Simulation summary

Calculations on interstitially incorporated Sn in amorphous LaAlO3 (charge +3, Fermi level at mid-gap, mean over cells' lowest sites) with HSE06 on r2SCAN geometries (remark: not checked against measurements; a learned potential made the glass) yield a solution energy (against a free Sn atom) of -1.55 eV.

Calculations on Sn(Rh) in RhAl [Pm-3m, No. 221] (rich limits set by the pure elements or spontaneous vacancies, ignoring other compounds) with r2SCAN meta-GGA (remark: not checked against measurements; may not be converged with the cell's size) yield a solution energy (Rh-rich, Sn from bulk Sn) of 4.92 eV and a solution energy (Al-rich, Sn from bulk Sn) of 3.14 eV.

With RPBE on r2SCAN geometries, we obtain for K(Al) in IrAl [Pm-3m, No. 221] (remark: not checked against measurements; may not be converged with the cell's size) a solution energy (against bulk K and bulk Al) of 5.73 eV.

Calculations on B trapped at a vacancy of C in Ta2AlC [P63/mmc] (B next to 6 Ta, including the vacancy's formation, B taken from α-rhombohedral B, removed C referred to the pure element) with RPBE on rescaled r2SCAN geometries (remark: not checked against measurements) yield a solution energy (without zero-point energy) of 0.14 eV.

Calculations on Fe(i) in Ni2Si [Pnma, No. 62] with r2SCAN meta-GGA (remark: not checked against measurements; it pushes an atom of Ni off its site) yield a solution energy (against bulk Fe) of 3.75 eV.

With RPBE on r2SCAN geometries, we obtain for Mo on Zr's site in ZrC [Fm-3m] (rich limits set by the pure elements or spontaneous vacancies, ignoring other compounds) (remark: not checked against measurements) a solution energy (Zr-rich, Mo from bulk Mo) of 0.96 eV and a solution energy (C-rich, Mo from bulk Mo) of 0.08 eV.

With PBEsol on r2SCAN geometries, we obtain for Hf(W) in WSi2 [I4/mmm, No. 139] (remark: not checked against measurements; may not be converged with the cell's size) a solution energy (against bulk Hf and bulk W) of 0.34 eV.

With r2SCAN+rVV10 on r2SCAN geometries, we obtain for interstitially incorporated Ti in amorphous HfO2 (charge +2, Fermi level at mid-gap, mean over cells' lowest sites) (remark: not checked against measurements; a learned potential made the glass; an electronic state is unsure; the glass settled further in some cells) a solution energy (against bulk Ti) of -2.15 eV and a solution energy (against a free Ti atom) of -7.03 eV.

Calculations on Mo(Zr) in ZrSi2 [Cmcm, No. 63] with PBEsol on r2SCAN geometries (remark: not checked against measurements) yield a solution energy (against bulk Mo and bulk Zr) of 2.18 eV.

Calculations on an extra Ni atom in phosphosilicate glass with one P to eight Si (charge +2, Fermi level at mid-gap, mean over cells' lowest sites) with DD-PBE0 on r2SCAN geometries (remark: not checked against measurements; the glass is a bond-switching model) yield a solution energy (against a free Ni atom) of -2.20 eV.

With PBE0-D3(BJ) on r2SCAN+rVV10 geometries, we obtain for one Kr atom in a-Nb2O5 (at one cell's lowest site, centred 2.6 Å from the nearest atom of the undisturbed glass, closest contact Kr to O 2.81 Å) (remark: not checked against measurements; a learned potential made the glass) a solution energy (from the free gas, negative if bound) of 0.59 eV.

With HSE06 on r2SCAN geometries, we obtain for interstitially incorporated Ti in amorphous SiO2 (charge +1, Fermi level at mid-gap, mean over cells' lowest sites) (remark: not checked against measurements; a learned potential made the glass) a solution energy (against a free Ti atom) of -4.04 eV.

With PBEsol on r2SCAN geometries, we obtain for an extra Ca atom in hydrogenated amorphous silicon, with 10% H (charge +2, Fermi level at mid-gap, mean over cells' lowest sites) (remark: not checked against measurements; a learned potential made the glass; the glass settled further in some cells) a solution energy (against bulk Ca) of -1.29 eV and a solution energy (against a free Ca atom) of -3.40 eV.

With r2SCAN meta-GGA, we obtain for Ca(W) in W2C [P-31m, No. 162] (rich limits set by the pure elements or spontaneous vacancies, ignoring other compounds) (remark: not checked against measurements) a solution energy (W-rich, Ca from bulk Ca) of 1.02 eV and a solution energy (C-rich, Ca from bulk Ca) of 0.98 eV.

With r2SCAN meta-GGA, we obtain for Hf(Nb) in NbN [P-6m2, No. 187] (rich limits set by the pure elements or spontaneous vacancies, ignoring other compounds) (remark: not checked against measurements) a solution energy (Nb-rich, Hf from bulk Hf) of -0.35 eV and a solution energy (N-rich, Hf from bulk Hf) of -3.00 eV.

With optB86b-vdW on r2SCAN geometries, we obtain for Rh(i) in TiTaN2 [I4_1/amd, No. 141] (an ordered alloy) (remark: not checked against measurements) a solution energy (against bulk Rh) of 7.86 eV.